Calculated properties

formula & symmetry & case & method & specific surface energy [J m-2] \\
\hline
FeMnSi (10-10) & P-62m, No. 189 & 21.8 Å thick film & r2SCAN & 2.29 \\